At the HSE06 level, BaAgI3 [C2/m, no. 12] shows a shortest interatomic distance d_min of 2.827 Å.
At the PBEsol level, Sr2PdGe2 [C2/m, no. 12] shows an atomic volume of 25.1 Å3/atom.
According to PET-OMAD-S (machine-learned potential), Mo2RuTe4 [P-1, no. 2] has a lowest zone-center optical phonon frequency (negative if imaginary) of 60.66 cm-1.
At the HSE06 level, the (100) surface of Fe4Ni5 [I4/mmm] (15.0 Å film) (remark: doubtful: it includes the strain energy of another functional's geometry) shows a surface energy σ of 2.08 J/m^2.
At the HSE06 level, Ta3Nb2VC6 [C2/m] shows an electronic density of states near the Fermi level (within about 0.4 eV) of 0.325 states/eV per atom.
According to LDA, a Ge substitutional on Ga (site 2 of 2) in ordered Ga0.75Al0.25As [Pmm2, no. 25] (1 out of 12) (remark: doubtful) has an energy of substitution of 1.47 eV.
According to HISS, Nb8N [P42/mnm, no. 136] has an electronic density of states near the Fermi level (within about 0.4 eV) of 0.673 states/eV per atom.
According to PBEsol, Ba3ZrFe2O9 [P-3m1, no. 164] has a maximum spin magnetic moment on a single atom of 2.879 μB.
At the LDA level, TaWN2 [Cmc21, no. 36] shows an electronic density of states near the Fermi level (within about 0.2 eV) of 0.421 states/eV per atom.
According to r2SCAN+D3(BJ), NpSe3 [P21/m, no. 11] has an atomic volume of 27.0 Å3/atom.
At the r2SCAN level, the Pt6Ni5Zn(001) surface [Immm, no. 71] (5.7 Å slab) (remark: doubtful) shows a workfunction of 5.23 eV.
According to r2SCAN, Co substituting for Ti (6-fold site) in TiO [P-62m] (1 in 18) has an electronic density of states near the Fermi level (within about 0.4 eV) of 0.213 states/eV per atom, a spin polarisation in the vicinity of the Fermi level of -3.38 %, a total spin magnetic moment of the cell of 1.895 μB and a maximum spin magnetic moment on a single atom of 1.684 μB.
At the r2SCAN level, the Li2CaAg2As2(10-11) surface [R-3m, no. 166] (7.5 Å slab) shows an ionization potential (IP) of 3.54 eV.
At the r2SCAN level, the neutral Sn vacancy (site 2 of 3) in Ca2RhIr3Sn4 [P-4m2, no. 115] (30 atoms per supercell, pure elements as reference) shows a defect formation energy of 2.44 eV.
According to r2SCAN, Bi substituting for Pt in Sr2TiPtO6 [I4/m] (1 in 4) has an a-axis lattice constant of 5.575 Å, a cell length c of 8.033 Å, an average nearest-neighbor distance at the 6-coordinate dopant site of 2.143 Å and an atomic volume change ΔΩ/Ω0 of 3.236 %.
At the HSE06 level, the (010) surface of Y6RhZn5 [Cmmm] (14.8 Å film) shows an electronic density of states near the Fermi level (within about 0.2 eV) of 0.576 states/eV per atom.